We ran r2SCAN+rVV10 on PbVO₃Cl (Pnma) and found that its shear modulus G is 22.1 GPa, its E is 57.7 GPa, its Poisson's ratio ν is 0.31, its density is 6.08 g/cm3, its bulk modulus is 47.4 GPa and its universal anisotropic index is 5.5.
When HgAsP (P-1) is calculated with r2SCAN+rVV10, the shear modulus G is 11.8 GPa, the E is 31.4 GPa, the Poisson's ratio ν is 0.33, the density is 7.49 g/cm3, the bulk modulus is 26.2 GPa and the universal anisotropic index is 9.0.